{"compound": "C8N4S3", "space_group": "P21/c", "method": "r2SCAN+rVV10", "occupation n_2p per C atom": 2.4, "normalized first moment of the occupied C 2p projected density of states about the VBM [eV]": -5.61, "occupation n_2p per N atom": 3.4, "normalized first moment of the occupied N 2p projected density of states about the VBM [eV]": -3.79, "occupation n_3p per S atom": 3.6, "normalized first moment of the occupied S 3p projected density of states about the VBM [eV]": -3.89}
{"compound": "LaNiRhGaAs", "space_group": "P4/nmm", "method": "r2SCAN", "occupation n_4s per As atom": 1.5, "occupied As 4s band centre relative to EF [eV]": -11.64, "occupation n_4p per As atom": 3.7, "occupied As 4p band centre relative to EF [eV]": -4.00}
{"compound": "Na2HfTe3O12", "space_group": "R-3m", "method": "r2SCAN", "occupation n_5d per Hf atom": 1.7, "normalized first moment of the occupied Hf 5d projected density of states about the VBM [eV]": -3.07, "occupation n_5s per Te atom": 0.7, "normalized first moment of the occupied Te 5s projected density of states about the VBM [eV]": -9.69, "occupation n_5p per Te atom": 1.2, "normalized first moment of the occupied Te 5p projected density of states about the VBM [eV]": -5.60}
{"compound": "spherocobaltite (cobaltous carbonate)", "method": "r2SCAN+U", "occupation n_3d per Co atom": 7.2, "normalized first moment of the occupied Co 3d projected density of states about the VBM [eV]": -2.44, "occupation n_2p per C atom": 1.4, "normalized first moment of the occupied C 2p projected density of states about the VBM [eV]": -6.97, "occupation n_2p per O atom": 4.8, "normalized first moment of the occupied O 2p projected density of states about the VBM [eV]": -4.19}
{"compound": "Y2PO", "space_group": "Pmmn", "method": "r2SCAN", "occupation n_4d per Y atom": 1.8, "occupied Y 4d band centre relative to EF [eV]": -3.54, "occupation n_3p per P atom": 4.0, "occupied P 3p band centre relative to EF [eV]": -3.17, "occupation n_2p per O atom": 4.9, "occupied O 2p band centre relative to EF [eV]": -5.63}
{"compound": "Na2RuO4 (sodium ruthenium oxide)", "space_group": "P21/c", "method": "r2SCAN", "occupation n_4d per Ru atom": 5.4, "normalized first moment of the occupied Ru 4d projected density of states about the VBM [eV]": -5.10, "occupation n_2p per O atom": 4.9, "normalized first moment of the occupied O 2p projected density of states about the VBM [eV]": -3.16}
{"compound": "Tl2SrPuSe4 (thallium strontium plutonium selenide)", "space_group": "P2/m", "method": "r2SCAN+rVV10", "occupation n_4p per Se atom": 4.6, "normalized first moment of the occupied Se 4p projected density of states about the VBM [eV]": -2.05}
{"compound": "TiFePd4", "space_group": "Cmmm", "method": "r2SCAN", "occupation n_3d per Ti atom": 2.7, "occupied Ti 3d band centre relative to EF [eV]": -2.57, "occupation n_3d per Fe atom": 6.5, "occupied Fe 3d band centre relative to EF [eV]": -3.20, "occupation n_4d per Pd atom": 9.3, "occupied Pd 4d band centre relative to EF [eV]": -3.26}
{"compound": "Pb7SnTe8 (lead tin telluride)", "space_group": "Fm-3m", "method": "r2SCAN+rVV10", "occupation n_6s per Pb atom": 1.9, "normalized first moment of the occupied Pb 6s projected density of states about the VBM [eV]": -8.01, "occupation n_6p per Pb atom": 1.8, "occupation n_5s per Sn atom": 1.9, "normalized first moment of the occupied Sn 5s projected density of states about the VBM [eV]": -6.20, "occupation n_5p per Sn atom": 1.9}
{"compound": "intermetallic Ti4TaBi2", "space_group": "I4/mcm", "method": "r2SCAN", "occupation n_6p per Bi atom": 3.8, "occupied Bi 6p band centre relative to EF [eV]": -2.74}
{"compound": "UBr3Cl", "space_group": "C2/m", "method": "r2SCAN+rVV10", "occupation n_6d per U atom": 2.2, "occupation n_5f per U atom": 2.8, "normalized first moment of the occupied U 5f projected density of states about the VBM [eV]": -0.73, "occupation n_4p per Br atom": 5.2, "normalized first moment of the occupied Br 4p projected density of states about the VBM [eV]": -2.39, "occupation n_3p per Cl atom": 5.3}
{"compound": "intermetallic La2CoNi2", "space_group": "Immm", "method": "r2SCAN", "occupation n_3d per Ni atom": 8.8, "occupied Ni 3d band centre relative to EF [eV]": -2.07}
{"compound": "CaSn2S5 (calcium tin sulfide)", "space_group": "Pmmn", "method": "r2SCAN+rVV10", "occupation n_5s per Sn atom": 1.2, "normalized first moment of the occupied Sn 5s projected density of states about the VBM [eV]": -8.22, "occupation n_5p per Sn atom": 2.0, "occupation n_3p per S atom": 4.8, "normalized first moment of the occupied S 3p projected density of states about the VBM [eV]": -1.92}
{"compound": "C10H4BrFO3", "space_group": "P212121", "method": "r2SCAN+rVV10", "occupation n_2p per C atom": 2.5, "normalized first moment of the occupied C 2p projected density of states about the VBM [eV]": -5.30, "occupation n_1s per H atom": 0.7, "normalized first moment of the occupied H 1s projected density of states about the VBM [eV]": -6.10, "occupation n_2p per O atom": 4.3, "normalized first moment of the occupied O 2p projected density of states about the VBM [eV]": -3.80}
{"compound": "K2AgBiF6 (potassium silver bismuth fluoride)", "space_group": "P21/c", "method": "r2SCAN", "occupation n_3p per K atom": 6.0, "normalized first moment of the occupied K 3p projected density of states about the VBM [eV]": -12.29, "occupation n_4d per Ag atom": 10, "normalized first moment of the occupied Ag 4d projected density of states about the VBM [eV]": -1.07, "occupation n_6s per Bi atom": 1.8, "normalized first moment of the occupied Bi 6s projected density of states about the VBM [eV]": -8.47}
{"compound": "Hf10Ga6N (hafnium gallium nitride)", "space_group": "P-31m", "method": "r2SCAN", "occupation n_5d per Hf atom": 2.9, "occupied Hf 5d band centre relative to EF [eV]": -1.98, "occupation n_4s per Ga atom": 1.1, "occupied Ga 4s band centre relative to EF [eV]": -6.69, "occupation n_4p per Ga atom": 2.5, "occupied Ga 4p band centre relative to EF [eV]": -2.27}
{"compound": "Ca2NiCuN (calcium nickel copper nitride)", "space_group": "P4/mmm", "method": "r2SCAN", "occupation n_3d per Ni atom": 8.7, "occupied Ni 3d band centre relative to EF [eV]": -2.28, "occupation n_3d per Cu atom": 9.9, "occupied Cu 3d band centre relative to EF [eV]": -2.85, "occupation n_2p per N atom": 4.6, "occupied N 2p band centre relative to EF [eV]": -4.12}
{"compound": "Hf2ZrTi3N6", "space_group": "C2/m", "method": "r2SCAN", "occupation n_5d per Hf atom": 2.3, "occupied Hf 5d band centre relative to EF [eV]": -5.02, "occupation n_4d per Zr atom": 2.5, "occupied Zr 4d band centre relative to EF [eV]": -4.57, "occupation n_3d per Ti atom": 2.5, "occupied Ti 3d band centre relative to EF [eV]": -3.65}
{"compound": "intermetallic Rh2NbIn", "space_group": "I4/mmm", "method": "r2SCAN", "occupation n_4d per Rh atom": 8.3, "occupied Rh 4d band centre relative to EF [eV]": -3.11, "occupation n_4d per Nb atom": 4.0, "occupied Nb 4d band centre relative to EF [eV]": -3.21, "occupation n_5s per In atom": 1.1, "occupied In 5s band centre relative to EF [eV]": -7.10}
{"compound": "Pd6Ag3Ge (palladium silver germanide)", "space_group": "P21/m", "method": "r2SCAN", "occupation n_4p per Ge atom": 2.6, "occupied Ge 4p band centre relative to EF [eV]": -4.46}
{"compound": "intermetallic YCo2In5", "space_group": "Immm", "method": "r2SCAN", "occupation n_4d per Y atom": 1.9, "occupied Y 4d band centre relative to EF [eV]": -2.06, "occupation n_3d per Co atom": 7.9, "occupied Co 3d band centre relative to EF [eV]": -1.90, "occupation n_5s per In atom": 1.1, "occupied In 5s band centre relative to EF [eV]": -5.95}
{"compound": "RhPd3Sn4", "space_group": "Pm", "method": "r2SCAN", "occupation n_4d per Rh atom": 8.5, "occupied Rh 4d band centre relative to EF [eV]": -2.47, "occupation n_4d per Pd atom": 9.3, "occupied Pd 4d band centre relative to EF [eV]": -3.53, "occupation n_5s per Sn atom": 1.4, "occupied Sn 5s band centre relative to EF [eV]": -7.59}
{"compound": "intermetallic Zr6Pd16Al7", "space_group": "Fm-3m", "method": "r2SCAN", "occupation n_4d per Zr atom": 2.8, "occupied Zr 4d band centre relative to EF [eV]": -2.27, "occupation n_4d per Pd atom": 9.3, "occupied Pd 4d band centre relative to EF [eV]": -3.63, "occupation n_3p per Al atom": 2.3, "occupied Al 3p band centre relative to EF [eV]": -3.39}
{"compound": "YBiO2S", "space_group": "P21/m", "method": "r2SCAN", "occupation n_2p per O atom": 4.9, "normalized first moment of the occupied O 2p projected density of states about the VBM [eV]": -3.47, "occupation n_3p per S atom": 4.9, "normalized first moment of the occupied S 3p projected density of states about the VBM [eV]": -1.45}
{"compound": "RbGaGeS4", "space_group": "P21", "method": "r2SCAN+rVV10", "occupation n_4p per Rb atom": 6.0, "normalized first moment of the occupied Rb 4p projected density of states about the VBM [eV]": -9.75, "occupation n_4s per Ga atom": 0.9, "normalized first moment of the occupied Ga 4s projected density of states about the VBM [eV]": -7.15, "occupation n_4p per Ga atom": 1.7, "occupation n_4s per Ge atom": 1.2}
{"compound": "intermetallic Sc4TiZn5", "space_group": "P4/mmm", "method": "r2SCAN", "occupation n_3d per Sc atom": 2.2, "occupied Sc 3d band centre relative to EF [eV]": -1.59, "occupation n_3d per Ti atom": 3.2, "occupied Ti 3d band centre relative to EF [eV]": -1.33, "occupation n_3d per Zn atom": 9.9, "occupied Zn 3d band centre relative to EF [eV]": -7.26}
{"compound": "Y2Rh2Ga", "space_group": "C2/c", "method": "r2SCAN", "occupation n_4d per Y atom": 1.9, "occupied Y 4d band centre relative to EF [eV]": -2.41, "occupation n_4d per Rh atom": 8.4, "occupied Rh 4d band centre relative to EF [eV]": -2.50, "occupation n_4s per Ga atom": 1.2, "occupied Ga 4s band centre relative to EF [eV]": -6.93}
{"compound": "Ag3Mo2O8 (silver molybdenum oxide)", "space_group": "Cmce", "method": "r2SCAN", "occupation n_4d per Ag atom": 9.7, "occupied Ag 4d band centre relative to EF [eV]": -2.09, "occupation n_4d per Mo atom": 3.5, "occupied Mo 4d band centre relative to EF [eV]": -4.80, "occupation n_2p per O atom": 4.8, "occupied O 2p band centre relative to EF [eV]": -3.39}
{"compound": "intermetallic Y2Rh5Al2Sn", "space_group": "P4/mbm", "method": "r2SCAN", "occupation n_4d per Y atom": 2.0, "occupied Y 4d band centre relative to EF [eV]": -2.81, "occupation n_4d per Rh atom": 8.5, "occupied Rh 4d band centre relative to EF [eV]": -2.62, "occupation n_3p per Al atom": 2.0, "occupied Al 3p band centre relative to EF [eV]": -3.43}
{"compound": "TaVMn2Fe2Ge2", "space_group": "P-4m2", "method": "r2SCAN", "occupation n_3d per Fe atom": 6.8, "occupied Fe 3d band centre relative to EF [eV]": -2.87, "occupation n_4s per Ge atom": 1.4, "occupied Ge 4s band centre relative to EF [eV]": -10.10, "occupation n_4p per Ge atom": 3.3, "occupied Ge 4p band centre relative to EF [eV]": -4.31}
{"compound": "Mg5Pt4Ge", "space_group": "P4/mmm", "method": "r2SCAN", "occupation n_5d per Pt atom": 9.4, "occupied Pt 5d band centre relative to EF [eV]": -3.35, "occupation n_4s per Ge atom": 1.8, "occupied Ge 4s band centre relative to EF [eV]": -8.32, "occupation n_4p per Ge atom": 3.4, "occupied Ge 4p band centre relative to EF [eV]": -3.24}
{"compound": "EuRu2Si2 (europium ruthenium silicide)", "space_group": "I4/mmm", "method": "r2SCAN", "occupation n_3p per Si atom": 2.6, "occupied Si 3p band centre relative to EF [eV]": -3.34}